{"compound": "HfMoCl6", "space_group": "P312", "system": "at 3 GPa", "method": "PBE+D3(BJ)", "DOS within ~0.2 eV of E_F [states/eV per atom]": 0.419, "degree of spin polarisation around E_F [%]": -100, "highest spin magnetic moment among all atomic sites [μB]": 1.602}
{"compound": "NiRuSi4", "space_group": "R-3m", "method": "DFT-PBE", "DOS within ~0.2 eV of E_F [states/eV per atom]": 0.352}
{"compound": "ordered Ge2.5Si1.5C", "space_group": "R3m", "system": "+3% biaxial strain in the (0001) plane", "method": "GFN1-xTB (tight binding)", "DOS within ~0.2 eV of E_F [states/eV per atom]": 0.085}
{"compound": "Ru2RhNiAl4", "space_group": "R-3m", "system": "-3% uniaxial strain along [0001], other dimensions held", "method": "SCAN", "DOS within ~0.2 eV of E_F [states/eV per atom]": 0.171}
{"compound": "CrZrN2", "space_group": "P4/mmm", "method": "PW91", "DOS within ~0.2 eV of E_F [states/eV per atom]": 0.349, "⟨v_F⟩ [10⁵ m/s]": 5.836, "degree of spin polarisation around E_F [%]": 15.27, "highest spin magnetic moment among all atomic sites [μB]": 2.568}
{"compound": "PtCoSi2", "space_group": "Pmc21", "method": "DFT-PBEsol", "DOS within ~0.2 eV of E_F [states/eV per atom]": 0.230}
{"compound": "ordered YMg1.5Cd2.5", "space_group": "Amm2", "method": "MS2", "DOS within ~0.2 eV of E_F [states/eV per atom]": 0.522}
{"compound": "PtNiCo2", "space_group": "P4mm", "system": "on the lattice of PtNiSi2", "method": "DFT-PBEsol", "DOS within ~0.2 eV of E_F [states/eV per atom]": 1.429, "⟨v_F⟩ [10⁵ m/s]": 2.334, "degree of spin polarisation around E_F [%]": -74.07, "highest spin magnetic moment among all atomic sites [μB]": 1.844, "free-carrier plasma energy averaged over all directions [eV]": 5.700, "Drude plasma frequency for light polarized in the basal plane [eV]": 5.284}
{"compound": "ScAg2Cd", "space_group": "Fm-3m", "method": "DFT-PBEsol", "DOS within ~0.2 eV of E_F [states/eV per atom]": 0.630, "⟨v_F⟩ [10⁵ m/s]": 5.160}
{"compound": "NiPtCu", "space_group": "P3m1", "method": "DFT-PBEsol", "DOS within ~0.2 eV of E_F [states/eV per atom]": 1.183, "⟨v_F⟩ [10⁵ m/s]": 3.132, "degree of spin polarisation around E_F [%]": -61.46, "highest spin magnetic moment among all atomic sites [μB]": 0.511}
{"compound": "Hf2TiVN4", "space_group": "Cmmm", "system": "+2% biaxial strain in the (001) plane, other dimensions held", "method": "DFT-PBEsol", "DOS within ~0.2 eV of E_F [states/eV per atom]": 0.424, "degree of spin polarisation around E_F [%]": -9.23, "highest spin magnetic moment among all atomic sites [μB]": 1.274, "energy relative to the unstrained structure [meV atom⁻¹]": 16.28, "direction-averaged in-plane stress σ_ip (positive for tension) [GPa]": 12.33}
{"compound": "AlCuOSe", "space_group": "R3m", "method": "DFT (LDA)", "DOS within ~0.2 eV of E_F [states/eV per atom]": 0.163, "⟨v_F⟩ [10⁵ m/s]": 3.915}
{"compound": "Sn4Ag3Rh", "space_group": "P2/m", "method": "DFT-PBEsol", "DOS within ~0.2 eV of E_F [states/eV per atom]": 0.426}
{"compound": "epsilon-Ti2N", "space_group": "P42/mnm", "system": "-1.6% biaxial strain in the (001) plane", "method": "DFT-r2SCAN", "DOS within ~0.2 eV of E_F [states/eV per atom]": 0.454, "energy relative to the unstrained structure [meV atom⁻¹]": 9.953, "direction-averaged in-plane stress σ_ip (positive for tension) [GPa]": -8.024}
{"compound": "MoHfN2", "space_group": "P-6m2", "method": "WC", "DOS within ~0.2 eV of E_F [states/eV per atom]": 0.617, "⟨v_F⟩ [10⁵ m/s]": 2.920}
{"compound": "Sn2Ag3Ni3", "space_group": "P4mm", "system": "+4.5% shear strain between [110] and [001]", "method": "DFT-PBEsol", "DOS within ~0.2 eV of E_F [states/eV per atom]": 0.585, "energy relative to the unstrained structure [meV atom⁻¹]": 4.951, "shear stress τ [GPa]": 2.199}
{"compound": "SnSeTe", "space_group": "P-3m1", "system": "on the lattice of WSeTe", "method": "WC", "DOS within ~0.2 eV of E_F [states/eV per atom]": 0.563}
{"compound": "Zr2Hf3CN4", "space_group": "Immm", "system": "+3.6% biaxial strain in the (001) plane", "method": "vdW-DF-C09", "DOS within ~0.2 eV of E_F [states/eV per atom]": 0.285}
{"compound": "AlInSe3", "space_group": "P63/mmc", "method": "DFT-PBE", "remark": "doubtful", "DOS within ~0.2 eV of E_F [states/eV per atom]": 0.018}
{"compound": "GeBiSbSe4", "space_group": "R3m", "method": "TPSS", "remark": "doubtful", "DOS within ~0.2 eV of E_F [states/eV per atom]": 0.269}
{"compound": "CoRu3", "space_group": "P-6m2", "system": "-2% biaxial strain in the (0001) plane", "method": "DFT (LDA)", "DOS within ~0.2 eV of E_F [states/eV per atom]": 1.177, "⟨v_F⟩ [10⁵ m/s]": 3.751}
{"compound": "AlCuAgPt", "space_group": "Pmmm", "method": "WC", "DOS within ~0.2 eV of E_F [states/eV per atom]": 0.383, "⟨v_F⟩ [10⁵ m/s]": 6.968}
{"compound": "Zn2Th", "space_group": "P6/mmm", "method": "DFT-r2SCAN", "DOS within ~0.2 eV of E_F [states/eV per atom]": 1.054}
{"compound": "Sn2Ga3Ag3", "space_group": "Pmm2", "system": "at 1 GPa", "method": "DFT-PBE", "DOS within ~0.2 eV of E_F [states/eV per atom]": 0.393}
{"compound": "AlBiLa2O6", "space_group": "P4/mmm", "method": "DFT-r2SCAN", "remark": "doubtful", "DOS within ~0.2 eV of E_F [states/eV per atom]": 0.296}
{"compound": "NbWO4", "space_group": "I-4m2", "method": "BLYP", "DOS within ~0.2 eV of E_F [states/eV per atom]": 0.250}
{"compound": "ordered TiSi0.5Ge0.5", "space_group": "C2/m", "system": "+3.6% shear strain between [001] and [010]", "method": "AM05", "DOS within ~0.2 eV of E_F [states/eV per atom]": 0.571, "⟨v_F⟩ [10⁵ m/s]": 3.726, "energy relative to the unstrained structure [meV atom⁻¹]": 2.940, "shear stress τ [GPa]": 1.867}
{"compound": "AlMo", "space_group": "Cmmm", "system": "on the lattice of TaAl", "method": "DFT-PBEsol", "DOS within ~0.2 eV of E_F [states/eV per atom]": 0.827, "⟨v_F⟩ [10⁵ m/s]": 5.624}
{"compound": "body-centered cubic Sr", "method": "DFT (LDA)", "DOS within ~0.2 eV of E_F [states/eV per atom]": 0.817, "⟨v_F⟩ [10⁵ m/s]": 3.328, "free-carrier plasma energy averaged over all directions [eV]": 2.675, "(ρλ)_avg over directions [10⁻¹⁶ Ω m²]": 30.50}
{"compound": "VNb2Ti2N5", "space_group": "I4mm", "system": "+2% biaxial strain in the (100) plane, other dimensions held", "method": "SCAN", "DOS within ~0.2 eV of E_F [states/eV per atom]": 0.515}
{"compound": "Zr2Cr2WRe", "space_group": "C2/m", "system": "on the lattice of Zr2V2WRe", "method": "PBE+rVV10L", "DOS within ~0.2 eV of E_F [states/eV per atom]": 0.608}
{"compound": "ThAl4C4", "space_group": "I4/m", "method": "DFT-PBEsol", "DOS within ~0.2 eV of E_F [states/eV per atom]": 0.100, "G_H [GPa]": 104.8, "Hill-averaged Young's modulus [GPa]": 260.8, "elastic stiffness constant C11 [GPa]": 313.2, "elastic stiffness constant C12 [GPa]": 95.92, "elastic stiffness constant C13 [GPa]": 82.38}